Simulation summary

compound  symmetry  system  functional  remark  result  observed
SmIrIn5  P4/mmm  -  r2SCAN  -  density 9.36 g/cm3; signed distance to the hull of all other phases (positive above) -34 meV atom⁻¹; DOS(EF) 0.28 per eV per atom  -
AlRuO4  Pnc2  -  a test of r²SCAN's magnetic order (no splitting calculated)  -  HSE06-calculated average altermagnetic (AM) splitting of opposite-spin bands 0.000 eV  -
CrPdP  Pnma  -  PBE  -  density 7.45 g/cm3; signed distance to the hull of all other phases (positive above) 113 meV atom⁻¹; energy of cohesion 4.14 eV/atom; DOS(EF) 0.18 per eV per atom  -
PtIn2I8  C2/m  -  HSE06  -  calculated Eg (direct) 2.63 eV  -
CoRhO4  P2/m  -  r2SCAN  -  calculated VBM–CBM gap 0.00 eV  -
KICl2  Amm2  -  r2SCAN  -  density 2.52 g/cm3; signed distance to the hull of all other phases (positive above) 57 meV atom⁻¹; energy of cohesion 2.38 eV/atom  -
Li5AgO4  C2/m  -  r2SCAN  -  calculated Eg (direct) 0.39 eV  -
LiF  P63/mmc  -  HSE06  -  calculated VBM–CBM gap 9.90 eV  LiF (Fm-3m): band gap 13.6 eV (direct, at zone centre)
KAs2BrCl6  Ima2  -  r²SCAN+rVV10  -  magnetic moment per atom 0.00 Bohr magnetons per atom  -
Na4UO5  I4/m  -  HSE06  -  calculated VBM–CBM gap 4.10 eV  -
LaNi2Sn2  P4/nmm  -  r2SCAN  -  V/N 20.3 Å³ per atom  -
RbNa3SnO3  P-3  -  r2SCAN  -  formation energy from the elements -1.47 eV/atom  -
Sc5TiGa3  P6322  -  PBE  -  formation energy from the elements -0.45 eV/atom  -
Li2Mn3O5  C2/m  -  r2SCAN  -  magnetic moment per atom 0.00 Bohr magnetons per atom  -
RbFeF4  I-42m  -  r²SCAN+U  -  formation energy from the elements -2.69 eV/atom  -
FeSiS3  R3c  -  HSE06  -  calculated Eg (direct) 2.78 eV  -
LiCaBi  Pnma  -  r²SCAN+rVV10  -  density 5.53 g/cm3; signed distance to the hull of all other phases (positive above) -85 meV atom⁻¹; energy of cohesion 3.10 eV/atom  -
H3Cl3O2  Cm  -  rev-vdW-DF2  -  signed distance to the hull of all other phases (positive above) 97 meV atom⁻¹  -
TiCoB  P-62m  -  the RPA on formation and cohesion (on PBEsol's orbitals)  from hcp Ti and ferromagnetic hcp Co  RPA energy of formation ΔEf -0.69 eV/atom  -
Cs2RbGdI6  R3  -  PBE  -  density 3.65 g/cm3; signed distance to the hull of all other phases (positive above) 18 meV atom⁻¹; energy of cohesion 2.89 eV/atom  -
SrMnSbAs  Pnma  -  r2SCAN  -  formation energy from the elements -0.89 eV/atom  -
FePdOCl3  C2/m  -  r²SCAN+U+rVV10  -  maximum on-site magnetic moment 3.76 μB; magnetization 0.00 T; energy of the lowest non-ferromagnetic order relative to the ferromagnetic state -146 meV per magnetic atom  -
monoclinic Ba2CoSi2O7  -  -  r²SCAN+U  -  formation energy from the elements -3.00 eV/atom  -
Na2FeO3  P-1  -  r²SCAN+U  -  V/N 10.8 Å³ per atom  -
CaPd2O4  Cmcm  spin polarization neglected  PBE  -  calculated VBM–CBM gap 0.00 eV  -
CuFeBr4  P-42c  -  HSE06  -  calculated Eg (direct) 2.51 eV; density 3.38 g/cm3  -
alpha-Zr2N2S  -  -  LDA  -  density 5.77 g/cm3  -
AgMnTeI  Cc  -  r2SCAN  -  density 5.15 g/cm3; signed distance to the hull of all other phases (positive above) 75 meV atom⁻¹; energy of cohesion 2.83 eV/atom  -
Li11Ni2N5  Cm  -  r2SCAN  -  V/N 11.7 Å³ per atom  -
W2N3  P-4m2  -  r2SCAN  -  density 14.04 g/cm3; energy of cohesion 6.40 eV/atom; DOS(EF) 0.438 per eV per atom  -
LaFe2As2  I4/mmm  -  r2SCAN  -  formation energy from the elements -0.72 eV/atom  -
LiNdO2  P3m1  -  r2SCAN  -  V/N 14.8 Å³ per atom  -